Calculated properties

r²SCAN predicts that an oxygen dopant on a nitrogen site (ON) in HfScN₂ (P6₃/mmc) (1 in 16) has a lattice parameter a of 3.175 angstrom, a lattice parameter c of 10.60 angstrom, an avg. dopant–NN distance (6 neighbors) of 2.307 angstrom and a lattice volume change on a per-atom basis of 0.028 %. r²SCAN gives a manganese dopant on an iron site (MnFe) in Fe₂ZrSr₃O₉ (P3̄m1) (1 in 6) a lattice parameter a of 5.552 angstrom, a lattice parameter c of 6.834 angstrom, an avg. dopant–NN distance (6 neighbors) of 1.912 angstrom and a lattice volume change on a per-atom basis of -0.047 %. r²SCAN gives a lead dopant on a tantalum site (PbTa) in PdTa (P4/nmm) (1 in 16) a lattice parameter a of 3.293 angstrom, a lattice parameter c of 6.092 angstrom, an avg. dopant–NN distance (14 neighbors) of 3.026 angstrom and a lattice volume change on a per-atom basis of 0.779 %. r2SCAN+D3(BJ) gives a niobium dopant on a molybdenum site (NbMo) (site 1 of 2) in MoWS₄ (Cm) (1 in 6) a lattice parameter a of 5.521 angstrom, a b of 3.187 angstrom, a lattice parameter c of 24.45 angstrom, an avg. dopant–NN distance (6 neighbors) of 2.436 angstrom and a lattice volume change on a per-atom basis of -0.138 %. r²SCAN gives a ruthenium dopant on a cobalt site (RuCo) (site 2 of 4) in CuCo₈Sc₃ (Cm) (1 in 24) a lattice parameter a of 8.366 angstrom, a b of 4.836 angstrom, a lattice parameter c of 8.398 angstrom, an avg. dopant–NN distance (6 neighbors) of 2.500 angstrom and a lattice volume change on a per-atom basis of 1.074 %. r²SCAN predicts that Nb substituting for V (site 2 of 8) in V2IrCoGe2 (Pm) (1 in 16) has a lattice parameter a of 6.944 angstrom, a b of 3.988 angstrom, a lattice parameter c of 13.26 angstrom, an avg. dopant–NN distance (10 neighbors) of 2.744 angstrom and a lattice volume change on a per-atom basis of 0.749 %. r2SCAN+rVV10 gives Zr2WTiTe8 (P-1) a lattice parameter a of 6.578 angstrom, a b of 7.617 angstrom and a lattice parameter c of 7.756 angstrom. PBEsol gives SnAu₃Ag (C2/c) a lattice parameter a of 5.047 angstrom, a b of 14.77 angstrom and a lattice parameter c of 5.085 angstrom. r²SCAN gives an arsenic dopant on a germanium site (AsGe) (3-fold site) in Pt₂La₂Ge₃ (P2₁/m) (1 in 12) a lattice parameter a of 4.419 angstrom, a b of 7.114 angstrom, a lattice parameter c of 9.654 angstrom, an avg. dopant–NN distance (3 neighbors) of 2.672 angstrom and a lattice volume change on a per-atom basis of 0.112 %. r²SCAN gives a silicon dopant on an aluminum site (SiAl) (site 2 of 4) in Al₄InPAs₄ (Imm2) (1 in 20) a lattice parameter a of 4.033 angstrom, a b of 4.035 angstrom, a lattice parameter c of 28.58 angstrom, an avg. dopant–NN distance (4 neighbors) of 2.393 angstrom and a lattice volume change on a per-atom basis of -0.594 %. r²SCAN gives a scandium dopant on a titanium site (ScTi) in Zn₆AgTi (P4/mmm) (1 in 4) a lattice parameter a of 4.095 angstrom, a lattice parameter c of 7.109 angstrom, an avg. dopant–NN distance (12 neighbors) of 2.816 angstrom and a lattice volume change on a per-atom basis of 1.337 %. r²SCAN predicts that BaMnNiP2 (I-4m2) has a lattice parameter a of 3.771 angstrom and a lattice parameter c of 12.71 angstrom.